Calculated properties

According to DFT-r2SCAN, ordered La2Ni3PtSi0.5Ge3.5 (I-42m) has a crystal density of 8.730 g/cm3, a mean nearest-neighbor separation of 2.574 angstrom, a unit-cell parameter a of 5.932 angstrom, a length of lattice vector c of 19.83 angstrom, a mean bond length at the Ge site for 4-fold coordination of 2.453 angstrom and a mean bond length at the Si site for 4-fold coordination of 2.355 angstrom.

At the DFT-r2SCAN level, Ta2VCo3 (P6_3/mmc) shows a crystal density of 12.62 g/cm3, a mean nearest-neighbor separation of 2.485 angstrom, a unit-cell parameter a of 4.865 angstrom, a length of lattice vector c of 7.571 angstrom and a mean bond length at the Co site for 12-fold coordination of 2.602 angstrom.

According to DFT-HSE06, Cu4Cd2Si2Te5S3 (P1) has a crystal density of 5.327 g/cm3, a mean nearest-neighbor separation of 2.377 angstrom, a unit-cell parameter a of 6.809 angstrom, a unit-cell edge length b of 7.056 angstrom, a length of lattice vector c of 8.237 angstrom and a mean bond length at the S site for 4-fold coordination of 2.382 angstrom.

At the DFT-r2SCAN level, Sn6CuAg5 (R-3) shows a crystal density of 8.108 g/cm3, a mean nearest-neighbor separation of 2.737 angstrom, a unit-cell parameter a of 7.500 angstrom, a length of lattice vector c of 16.59 angstrom, a mean bond length at the Cu site for 8-fold coordination of 2.730 angstrom and a mean bond length at the Ag site for 8-fold coordination of 2.857 angstrom.

According to DFT-PBEsol, ordered InTa0.5Nb0.5O4 (P2) has a crystal density of 7.231 g/cm3, a mean nearest-neighbor separation of 1.961 angstrom, a unit-cell parameter a of 4.845 angstrom, a unit-cell edge length b of 5.803 angstrom, a length of lattice vector c of 5.159 angstrom and a β (conventional cell) of 91.15 degrees.

According to DFT-r2SCAN, La8SiGe7 (Cm) has a crystal density of 6.345 g/cm3, a mean nearest-neighbor separation of 2.918 angstrom, a unit-cell parameter a of 12.25 angstrom, a unit-cell edge length b of 8.220 angstrom, a length of lattice vector c of 9.250 angstrom and a β (conventional cell) of 112.2 degrees.

According to DFT-HSE06, MnBe5Te6 (Cm) has a crystal density of 5.018 g/cm3, a mean nearest-neighbor separation of 2.460 angstrom, a unit-cell parameter a of 7.049 angstrom, a unit-cell edge length b of 12.23 angstrom, a length of lattice vector c of 7.045 angstrom and a β (conventional cell) of 109.5 degrees.

According to r²SCAN+rVV10, CdSn3At8 (Pm) has a crystal density of 7.106 g/cm3, a mean nearest-neighbor separation of 3.193 angstrom, a unit-cell parameter a of 7.798 angstrom, a unit-cell edge length b of 4.478 angstrom, a length of lattice vector c of 14.60 angstrom and a β (conventional cell) of 100.1 degrees.

At the DFT-HSE06 level, Li2CdSiTeSe3 (Cm) shows a crystal density of 4.237 g/cm3, a mean nearest-neighbor separation of 2.421 angstrom, a unit-cell parameter a of 8.378 angstrom, a unit-cell edge length b of 8.220 angstrom, a length of lattice vector c of 7.169 angstrom and a β (conventional cell) of 124.5 degrees.

At the DFT-r2SCAN level, ordered Mg2Zn0.5Cd0.5Zr2 (Cmmm) shows a crystal density of 4.998 g/cm3, a mean nearest-neighbor separation of 3.050 angstrom, a unit-cell parameter a of 4.463 angstrom, a unit-cell edge length b of 21.34 angstrom, a length of lattice vector c of 4.464 angstrom and a mean bond length at the Zn site for 12-fold coordination of 3.053 angstrom.

At the DFT-PBEsol level, Sc3Ti3FeSb2 (P-62m) shows a crystal density of 5.548 g/cm3, a mean nearest-neighbor separation of 2.696 angstrom, a unit-cell parameter a of 7.264 angstrom, a length of lattice vector c of 3.785 angstrom and a mean bond length at the Sb site for 9-fold coordination of 2.929 angstrom.

According to DFT-r2SCAN, ordered In0.2Ga0.8Sb (Imm2) has a crystal density of 5.539 g/cm3, a mean nearest-neighbor separation of 2.672 angstrom, a unit-cell parameter a of 4.397 angstrom, a unit-cell edge length b of 21.99 angstrom, a length of lattice vector c of 6.215 angstrom and a mean bond length at the Ga site for 4-fold coordination of 2.666 angstrom.

According to DFT-r2SCAN, Cs2AgBiI4Br2 (I4/mmm) has a crystal density of 4.950 g/cm3, a mean nearest-neighbor separation of 3.166 angstrom, a unit-cell parameter a of 8.570 angstrom, a length of lattice vector c of 11.42 angstrom, a mean bond length at the Br site for 2-fold coordination of 2.855 angstrom and a mean bond length at the I site for 2-fold coordination of 3.030 angstrom.

At the HSE06+D3 level, Hf5ZrS2Se10 (P1) shows a crystal density of 6.727 g/cm3, a mean nearest-neighbor separation of 2.602 angstrom, a unit-cell parameter a of 6.445 angstrom, a unit-cell edge length b of 9.011 angstrom, a length of lattice vector c of 9.017 angstrom and a mean bond length at the Zr site for 6-fold coordination of 2.660 angstrom.

At the DFT-HSE06 level, ordered TaPtAl0.75In0.25 (P-43m) shows a crystal density of 12.62 g/cm3, a mean nearest-neighbor separation of 2.610 angstrom, a unit-cell parameter a of 6.070 angstrom, a mean bond length at the Al site for 4-fold coordination of 2.610 angstrom and a mean bond length at the In site for 4-fold coordination of 2.686 angstrom.

At the DFT-r2SCAN level, ordered Ta1.5Nb0.5Ru3 (Amm2) shows a crystal density of 13.16 g/cm3, a mean nearest-neighbor separation of 2.624 angstrom, a unit-cell parameter a of 4.487 angstrom, a unit-cell edge length b of 4.486 angstrom, a length of lattice vector c of 15.57 angstrom and a mean bond length at the Ta site for 8-fold coordination of 2.687 angstrom.

At the DFT-PBEsol level, MgNi2Te3 (P6_322) shows a crystal density of 7.206 g/cm3, a mean nearest-neighbor separation of 2.687 angstrom, a unit-cell parameter a of 7.110 angstrom, a length of lattice vector c of 5.522 angstrom, a mean bond length at the Mg site for 6-fold coordination of 2.781 angstrom and a mean bond length at the Ni site for 6-fold coordination of 2.716 angstrom.

At the HSE06+D3 level, Bi6Se4S2Te3 (Cm) shows a crystal density of 7.346 g/cm3, a mean nearest-neighbor separation of 2.880 angstrom, a unit-cell parameter a of 7.263 angstrom, a unit-cell edge length b of 12.57 angstrom, a length of lattice vector c of 10.27 angstrom and a β (conventional cell) of 103.6 degrees.

At the DFT-r2SCAN level, Ir4SnPb3 (Imm2) shows a crystal density of 15.14 g/cm3, a mean nearest-neighbor separation of 2.728 angstrom, a unit-cell parameter a of 4.104 angstrom, a unit-cell edge length b of 11.35 angstrom, a length of lattice vector c of 7.105 angstrom and a mean bond length at the Sn site for 6-fold coordination of 2.713 angstrom.

At the DFT-PBEsol level, hexagonal LaCl3 shows a crystal density of 3.954 g/cm3, a mean nearest-neighbor separation of 2.915 angstrom, a unit-cell parameter a of 7.429 angstrom, a length of lattice vector c of 4.310 angstrom and a mean bond length at the La site for 9-fold coordination of 2.921 angstrom. As measured, LaCl3 (P63/m) has a density of 3.86 g/cm³ (single crystal) and a = 7.48, c = 4.38 Å (Y(OH)3 type).

At the DFT-PBEsol level, La18Ir3CoNi2 (P-1) shows a crystal density of 6.903 g/cm3, a mean nearest-neighbor separation of 2.777 angstrom, a unit-cell parameter a of 7.622 angstrom, a unit-cell edge length b of 10.21 angstrom, a length of lattice vector c of 11.76 angstrom and a mean bond length at the Co site for 6-fold coordination of 2.734 angstrom.

According to DFT-HSE06, ZnAl2SiAs4 (I-42m) has a crystal density of 4.160 g/cm3, a mean nearest-neighbor separation of 2.401 angstrom, a unit-cell parameter a of 5.661 angstrom, a length of lattice vector c of 11.14 angstrom and a mean bond length at the Al site for 4-fold coordination of 2.455 angstrom.

At the DFT-r2SCAN level, ordered Rh3Mg2In0.5Ga0.5 (I4/mmm) shows a crystal density of 8.393 g/cm3, a mean nearest-neighbor separation of 2.666 angstrom, a unit-cell parameter a of 4.380 angstrom, a length of lattice vector c of 18.55 angstrom, a mean bond length at the In site for 8-fold coordination of 2.662 angstrom and a mean bond length at the Ga site for 8-fold coordination of 2.662 angstrom.

At the r²SCAN+D3(BJ) level, Y2ScH3I6 (Cm) shows a crystal density of 5.322 g/cm3, a mean nearest-neighbor separation of 2.620 angstrom, a unit-cell parameter a of 6.795 angstrom, a unit-cell edge length b of 11.77 angstrom, a length of lattice vector c of 8.028 angstrom and a β (conventional cell) of 106.4 degrees.